DFT results

clean RuAl(110), surface Ru atom (bonded to 6 Al and 4 Ru, and to N of the adsorbate; 0.2 Å above the adsorbate-free surface's top heavy atom; one of 2 alike) beside intact adsorbed SiMe2(NMe2)2, coverage 1.00 per nm² / r²SCAN ΔSCF on r²SCAN+rVV10 geometries (remark: its lab check passed, but had no case like this) / XPS chemical shift of Ru 3d5/2 from the substrate component: 0.16 eV / Ru 3d5/2 CLS in the initial-state approximation, relative to the substrate peak: 0.28 eV / core-hole screening contribution to the Ru 3d5/2 BE shift relative to the substrate signal: -0.12 eV